{"formula": "Sc3SiSe2", "sg": "C2/m", "case": "C2/m-type ordering", "xc": "MACE-MPA-0 (machine-learned potential)", "arithmetic mean of the Voigt and Reuss shear moduli [GPa]": 52.28, "Young's modulus E in the Hill approximation [GPa]": 125.0, "highest Gamma-point phonon wavenumber of the calculated cell [cm^-1]": 322.9, "configurational energy (C2/c ordering taken as zero) [meV/atom]": 5.670, "Poisson's ratio (Voigt–Reuss–Hill average)": 0.196, "longitudinal wave speed cL in a polycrystal [km/s]": 5.667}
{"formula": "CrMo6Ta", "sg": "Cmmm", "xc": "SevenNet-0 (machine-learned potential)", "arithmetic mean of the Voigt and Reuss shear moduli [GPa]": 35.67, "Young's modulus E in the Hill approximation [GPa]": 101.8, "Poisson's ratio (Voigt–Reuss–Hill average)": 0.427, "longitudinal wave speed cL in a polycrystal [km/s]": 5.129, "polycrystalline transverse sound velocity [km/s]": 1.832, "Debye temperature from elastic constants [K]": 247.0}
{"formula": "HgCd2S3", "sg": "Cc", "xc": "Stillinger-Weber (force field)", "arithmetic mean of the Voigt and Reuss shear moduli [GPa]": 35.18, "Young's modulus E in the Hill approximation [GPa]": 89.07, "Poisson's ratio (Voigt–Reuss–Hill average)": 0.266, "longitudinal wave speed cL in a polycrystal [km/s]": 4.365, "polycrystalline transverse sound velocity [km/s]": 2.465, "Debye temperature from elastic constants [K]": 279.4}
{"formula": "ZnSnSe2", "sg": "P3m1", "xc": "rev-vdW-DF2", "arithmetic mean of the Voigt and Reuss shear moduli [GPa]": 13.05, "Young's modulus E in the Hill approximation [GPa]": 33.78, "C11 [GPa]": 69.23, "C12 [GPa]": 29.09, "C13 [GPa]": 13.05}
{"formula": "CsHgAlF6", "sg": "P312", "xc": "PET-MAD-S 1.6 (machine-learned potential)", "arithmetic mean of the Voigt and Reuss shear moduli [GPa]": 10.38, "Young's modulus E in the Hill approximation [GPa]": 28.28, "C11 [GPa]": 63.91, "C12 [GPa]": 48.23, "C13 [GPa]": 20.01, "C33 [GPa]": 35.37}
{"formula": "ZrWSTe3", "sg": "P3m1", "xc": "rev-vdW-DF2", "arithmetic mean of the Voigt and Reuss shear moduli [GPa]": 21.16, "Young's modulus E in the Hill approximation [GPa]": 52.93, "C11 [GPa]": 90.28, "C12 [GPa]": 28.54, "C13 [GPa]": 16.32, "C33 [GPa]": 42.09}
{"formula": "Zn5Fe", "sg": "Cmmm", "xc": "PET-OMat-S (machine-learned potential)", "arithmetic mean of the Voigt and Reuss shear moduli [GPa]": 36.84, "Young's modulus E in the Hill approximation [GPa]": 98.02, "Poisson's ratio (Voigt–Reuss–Hill average)": 0.330, "longitudinal wave speed cL in a polycrystal [km/s]": 4.361, "polycrystalline transverse sound velocity [km/s]": 2.195, "Debye temperature from elastic constants [K]": 305.1}
{"formula": "Fe5SnAl4", "sg": "P4/mmm", "xc": "SevenNet-l3i5 (machine-learned potential)", "arithmetic mean of the Voigt and Reuss shear moduli [GPa]": 81.82, "Young's modulus E in the Hill approximation [GPa]": 212.5, "C11 [GPa]": 271.0, "C12 [GPa]": 128.9, "C13 [GPa]": 134.1, "C33 [GPa]": 246.1}
{"formula": "Co3Fe2Mn2", "sg": "Cm", "xc": "MEAM (force field)", "arithmetic mean of the Voigt and Reuss shear moduli [GPa]": 61.45, "Young's modulus E in the Hill approximation [GPa]": 164.8, "Poisson's ratio (Voigt–Reuss–Hill average)": 0.341, "longitudinal wave speed cL in a polycrystal [km/s]": 5.589, "polycrystalline transverse sound velocity [km/s]": 2.743, "Debye temperature from elastic constants [K]": 405.5}
{"formula": "MgPo", "sg": "F-43m", "xc": "PET-MAD-S 1.6 (machine-learned potential)", "arithmetic mean of the Voigt and Reuss shear moduli [GPa]": 11.35, "Young's modulus E in the Hill approximation [GPa]": 30.34, "C11 [GPa]": 40.48, "C12 [GPa]": 26.19, "C44 [GPa]": 15.48, "Poisson's ratio (Voigt–Reuss–Hill average)": 0.337}
{"formula": "In9ScCa2", "sg": "I4/mmm", "xc": "SevenNet-l3i5 (machine-learned potential)", "arithmetic mean of the Voigt and Reuss shear moduli [GPa]": 10.78, "Young's modulus E in the Hill approximation [GPa]": 29.65, "C11 [GPa]": 54.89, "C12 [GPa]": 30.65, "C13 [GPa]": 33.87, "C33 [GPa]": 51.69}
{"formula": "NbCu3S3Se", "sg": "R3m", "xc": "PET-OMat-S (machine-learned potential)", "arithmetic mean of the Voigt and Reuss shear moduli [GPa]": 24.49, "Young's modulus E in the Hill approximation [GPa]": 60.67, "C11 [GPa]": 68.49, "C12 [GPa]": 19.31, "C13 [GPa]": 27.07, "C33 [GPa]": 64.64}
{"formula": "ordered AgIn0.5Ga0.5Te2", "sg": "I-42m", "xc": "GGA-PBEsol", "arithmetic mean of the Voigt and Reuss shear moduli [GPa]": 15.30, "Young's modulus E in the Hill approximation [GPa]": 41.40, "C11 [GPa]": 59.05, "C12 [GPa]": 40.32, "C13 [GPa]": 40.75, "C33 [GPa]": 60.49}
{"formula": "W3Ti2O12", "sg": "Pbcn", "xc": "CHGNet 0.3.0 (machine-learned potential)", "arithmetic mean of the Voigt and Reuss shear moduli [GPa]": 9.38, "Young's modulus E in the Hill approximation [GPa]": 23.16, "Poisson's ratio (Voigt–Reuss–Hill average)": 0.235, "longitudinal wave speed cL in a polycrystal [km/s]": 2.409, "polycrystalline transverse sound velocity [km/s]": 1.419, "Debye temperature from elastic constants [K]": 180.0}
{"formula": "Mg2Sc2O5", "sg": "P63/mmc", "xc": "rigid-ion Morse (force field)", "arithmetic mean of the Voigt and Reuss shear moduli [GPa]": 45.41, "Young's modulus E in the Hill approximation [GPa]": 124.0, "C11 [GPa]": 245.2, "C12 [GPa]": 189.2, "C13 [GPa]": 72.35, "C33 [GPa]": 245.9}
{"formula": "SnAlCo2", "sg": "I4/mmm", "xc": "PET-OMat-S (machine-learned potential)", "arithmetic mean of the Voigt and Reuss shear moduli [GPa]": 55.01, "Young's modulus E in the Hill approximation [GPa]": 146.5, "highest Gamma-point phonon wavenumber of the calculated cell [cm^-1]": 316.5, "energy per atom referenced to the P4/mmm-ordered phase with 67% unlike pairs [meV/atom]": -13.77, "Poisson's ratio (Voigt–Reuss–Hill average)": 0.332, "longitudinal wave speed cL in a polycrystal [km/s]": 5.221}
{"formula": "MgCdHg2Te4", "sg": "I-42m", "xc": "GGA-PBEsol", "arithmetic mean of the Voigt and Reuss shear moduli [GPa]": 13.23, "Young's modulus E in the Hill approximation [GPa]": 35.76, "C11 [GPa]": 50.94, "C12 [GPa]": 35.32, "C13 [GPa]": 34.71}
{"formula": "SnCaS2", "sg": "P4/mmm", "xc": "PET-OMat-S (machine-learned potential)", "arithmetic mean of the Voigt and Reuss shear moduli [GPa]": 30.53, "Young's modulus E in the Hill approximation [GPa]": 77.21, "total energy with respect to the P21/m structure [meV/atom]": -3.99, "Poisson's ratio (Voigt–Reuss–Hill average)": 0.264, "longitudinal wave speed cL in a polycrystal [km/s]": 5.006, "polycrystalline transverse sound velocity [km/s]": 2.833}
{"formula": "In2Au5Pd", "sg": "Pmm2", "xc": "MACE-MPA-0 (machine-learned potential)", "arithmetic mean of the Voigt and Reuss shear moduli [GPa]": 18.48, "Young's modulus E in the Hill approximation [GPa]": 52.49, "Poisson's ratio (Voigt–Reuss–Hill average)": 0.420, "longitudinal wave speed cL in a polycrystal [km/s]": 3.011, "polycrystalline transverse sound velocity [km/s]": 1.118, "Debye temperature from elastic constants [K]": 142.8}
{"formula": "Rb3SiTe3", "sg": "C2/m", "case": "at the lattice parameters of K3SiTe3", "xc": "r²SCAN", "arithmetic mean of the Voigt and Reuss shear moduli [GPa]": 10.66, "Young's modulus E in the Hill approximation [GPa]": 27.66, "Poisson's ratio (Voigt–Reuss–Hill average)": 0.298, "longitudinal wave speed cL in a polycrystal [km/s]": 2.973, "polycrystalline transverse sound velocity [km/s]": 1.595}
{"formula": "Ag2CuInS4", "sg": "Aem2", "xc": "PET-OMat-S (machine-learned potential)", "arithmetic mean of the Voigt and Reuss shear moduli [GPa]": 10.28, "Young's modulus E in the Hill approximation [GPa]": 29.20, "highest Gamma-point phonon wavenumber of the calculated cell [cm^-1]": 291.6, "configurational energy (I-4 ordering taken as zero) [meV/atom]": 6.056, "Poisson's ratio (Voigt–Reuss–Hill average)": 0.420, "longitudinal wave speed cL in a polycrystal [km/s]": 3.936}
{"formula": "Sn2Pd5", "sg": "P4/mmm", "xc": "MACE-MPA-0 (machine-learned potential)", "arithmetic mean of the Voigt and Reuss shear moduli [GPa]": 40.65, "Young's modulus E in the Hill approximation [GPa]": 109.8, "C11 [GPa]": 158.9, "C12 [GPa]": 94.64, "C13 [GPa]": 111.8, "C33 [GPa]": 151.0}
{"formula": "MoNb5HfN7", "sg": "I4mm", "xc": "MACE-MPA-0 (machine-learned potential)", "arithmetic mean of the Voigt and Reuss shear moduli [GPa]": 108.7, "Young's modulus E in the Hill approximation [GPa]": 291.3, "C11 [GPa]": 476.8, "C12 [GPa]": 295.8, "C13 [GPa]": 206.6, "C33 [GPa]": 402.2}
{"formula": "Fe6NbGe4Si2", "sg": "P6/mmm", "xc": "PET-OMat-S (machine-learned potential)", "arithmetic mean of the Voigt and Reuss shear moduli [GPa]": 76.26, "Young's modulus E in the Hill approximation [GPa]": 194.3, "Poisson's ratio (Voigt–Reuss–Hill average)": 0.274, "longitudinal wave speed cL in a polycrystal [km/s]": 5.659, "polycrystalline transverse sound velocity [km/s]": 3.156, "Debye temperature from elastic constants [K]": 445.8}